First-principles data

DFT-PBE run on BaGa2B2 [I4/mmm] finished: theoretical VBM–CBM gap = 0.00 eV
DFT-PBE run on CsBiNb2O7 [P4/mmm] finished: theoretical VBM–CBM gap = 1.56 eV
DFT (LDA) run on TiWAlC [P-6m2], P-6m2 ordering, 0% unlike pairs finished: theoretical VBM–CBM gap = 0.00 eV
DFT-HSE06 run on Ba3ZrTi2O9 [P4/mmm] finished: theoretical VBM–CBM gap = 3.20 eV